Computed values

Crystal; Symmetry; Case; experiment; Method; Remark; Mean electron mass [electron masses]
AlN₃Sc₂; #164; -; -; GGA-PBEsol; doubtful: the gap is so narrow that the bands may be inverted; 0.29
GeLi₂O₆Te; #146; biaxial ε_∥ = -1%, (0001) plane; -; PBE+D3(BJ); -; 0.52
Al₂As₃GaIn₃P₃; #8; uniaxially strained by -3% along [001]; -; GLLB-SC; -; 0.12
demicheleite-(Br) (BiSBr); Pnma; -2% biaxial strain in the (010) plane; -; r²SCAN+D4; -; 0.42
wurtzite AlAs; #186; -; AlAs (zinc blende, F-43m): electron mass 0.71 m_e (density-of-states); GLLB-SC; doubtful; 0.32
3R-CuO₂Sc; -; -; -; SCAN; -; 0.69
BaO₆SnSrTi; #25; -; -; DFT-LDA; doubtful; 0.65
Ba3ZrTi2O9; Pmm2; +2.4% biaxial strain in the (001) plane; -; DFT-LDA; -; 0.70
B₂NP; #115; -; -; r²SCAN+SOC; -; 0.28
MoSSe₃W; #8; biaxial ε_∥ = -2.4%, (100) plane; -; optB88-vdW; doubtful; 0.45
C₂SiTi; #156; -; -; RPBE; doubtful; 0.85
HfO₃Pb; #87; -; -; r²SCAN+rVV10; -; 0.39